Computed values

- ordered Ta₀.₅Nb₀.₅C (space group P4/mmm, tetragonal): r2SCAN meta-GGA density 11.06 g/cm³, energy above competing phases 23 meV/atom, cohesive energy 8.07 eV/atom, states at Fermi level 0.33 per eV per atom
- Bi3 O11 Ti3 (space group P2/c, monoclinic): r2SCAN meta-GGA density 7.87 g/cm³, energy above competing phases 44 meV/atom, cohesive energy 5.39 eV/atom
- Ag3 Ge3 P6 Si1 Sn1 (space group Fmm2, orthorhombic): r2SCAN+rVV10 density 5.22 g/cm³, energy above competing phases 0 meV/atom, cohesive energy 3.76 eV/atom
- Hf2 Si1 V3 (space group R3̄m, rhombohedral): r2SCAN meta-GGA density 9.15 g/cm³, energy above competing phases 79 meV/atom, cohesive energy 5.55 eV/atom, states at Fermi level 1.09 per eV per atom
- LuYCo4 (space group P-3m1), no spin: r2SCAN meta-GGA density 9.68 g/cm³, cohesive energy 4.53 eV/atom, states at Fermi level 0.81 per eV per atom
- copper antimony disulphide (CuSbS₂) (space group C2/c, monoclinic): r2SCAN+rVV10 density 4.98 g/cm³, cohesive energy 3.57 eV/atom [lab value: CuSbS2 (chalcostibite, Pnma): density 4.95 g/cm³ (natural mineral)]
- Nb2 O4 V1 (space group Pnnm, orthorhombic): r2SCAN+U density 6.20 g/cm³, energy above competing phases 8 meV/atom
- Na1 Nb1 O2 (space group P6₃/mmc, hexagonal): r2SCAN+rVV10 density 5.69 g/cm³, energy above competing phases -101 meV/atom, cohesive energy 5.92 eV/atom
- Be2 Ge1 O4 (space group Pc, monoclinic): r2SCAN meta-GGA density 3.93 g/cm³, cohesive energy 5.66 eV/atom [lab value: Be2 Ge1 O4 (R-3): density 3.868 g/cm³]
- F3 Li1 Mn1 (space group Pnma, orthorhombic): r2SCAN+U density 3.92 g/cm³, energy above competing phases 19 meV/atom
- Mg19 N18 Zn8 (space group I4/mmm, tetragonal): r2SCAN meta-GGA density 2.86 g/cm³, energy above competing phases 24 meV/atom, cohesive energy 3.58 eV/atom
- O3 Pb1 Po1 (space group Cc, monoclinic): r2SCAN meta-GGA density 9.20 g/cm³, energy above competing phases 35 meV/atom, cohesive energy 3.82 eV/atom
- Au1 Cu3 O2 (space group I4₁32, cubic): r2SCAN+U density 8.24 g/cm³, energy above competing phases 121 meV/atom
- Br1 Cl1 F4 V2 (space group P2₁/m, monoclinic): r2SCAN+U+rVV10 density 3.51 g/cm³, energy above competing phases 34 meV/atom
- Te5 Ti1 (space group Cmcm, orthorhombic): vdW-DF-cx density 6.19 g/cm³, states at Fermi level 0.232 per eV per atom
- half-Heusler YNiBi (space group F4̄3m, cubic): r2SCAN meta-GGA density 8.83 g/cm³, energy above competing phases -3 meV/atom, cohesive energy 4.44 eV/atom